DFT results

When the (100) face of Ni$_2$Nd$_2$Mg [P4/mbm] (t$_{film}$ = 3.7 Å) is calculated with PBEsol+SOC, the vacuum work function is 2.5 eV.
We ran r2SCAN on the (010) surface of SnSi6C [Cm] (5.5 Å film) and found that its EA is 4.8 eV.
When neutral H at an interstitial site (H$_{i}$) in VKS$_2$O$_8$ [C2/m] (periodic cell with 36 atoms) is calculated with r²SCAN+rVV10, the theoretical HOMO-LUMO gap is 0.041 eV.
When SrNiSn2 [P21/m] is calculated with SOGGA11, the mean density of states in a window of roughly ±0.4 eV centred on E$_F$ is 0.494 states/eV per atom.
When a neutral Rb monovacancy (V$_{Rb}$) in Rb$_2$GeCl$_4$Br$_2$ [I4/mmm] (supercell size: 36 atoms, reference: pure elements) is calculated with r2SCAN, the E$_{form}$ is 5.6 eV.
We ran AM05 on a neutral Ni monovacancy (V$_{Ni}$) (next to 8 Ni and 4 Sb) in Ni$_6$HfSb [P4/mmm] (periodic cell with 32 atoms) and found that its mean density of states in a window of roughly ±0.4 eV centred on E$_F$ is 0.564 states/eV per atom.
When SnRhAgS$_4$ [Imma] is calculated with HSE06, the theoretical max. energy gap near E$_F$ is 1.648 eV and the theoretical HOMO-LUMO gap is 1.648 eV.
When HgCuF$_5$ [P$\bar{1}$] is calculated with PBEsol, the unit-cell edge length a is 3.793 Å, the unit-cell parameter b is 5.338 Å and the cell parameter along the c axis is 5.474 Å.
We ran AM05 on a B atom occupying a C lattice site (B$_{C}$) in Ti$_6$C$_2$O [P4$_2$/mnm] (dopant: B, 25%) and found that its mean density of states in a window of roughly ±0.4 eV centred on E$_F$ is 0.627 states/eV per atom.
When the (001) face of zinc diarsenide [P4$_3$2$_1$2] (t$_{film}$ = 9.7 Å) is calculated with MS0 (remark: doubtful: it includes the strain energy of another functional's geometry), the surface energy is 0.4 J/m2.
We ran HSE03 on the (010) surface of Cs2PbSn2Te4 [C2/m] (6.6 Å film) and found that its theoretical E$_g$^dir is 1.395 eV.
When the (100) face of PdNb$_2$ [Fmmm] (t$_{film}$ = 7.2 Å) is calculated with PBEsol, the mean density of states in a window of roughly ±0.2 eV centred on E$_F$ is 1.063 states/eV per atom.